Simulation summary

| Compound | Space group | System | Method | Defect formation energy [eV] |
|---|---|---|---|---|
| MoTe2 (molybdenum(IV) telluride) | P21/m, no. 11 | neutral H_i defect, 24-atom supercell, Mo-rich conditions | r2SCAN+D3(BJ) | 0.59 |